Calculated properties

Formula & Symmetry & Case & Method & Remark & Density of electronic states g(E) within roughly 0.4 eV on either side of the Fermi level [states/eV per atom] \\
\hline
AlLiNbP3 & Ama2 & using the LiAlVP3 cell parameters & DFT-LDA & doubtful: the average over energy may be far from the value at the Fermi level itself, and can even change the other way & 0.330 \\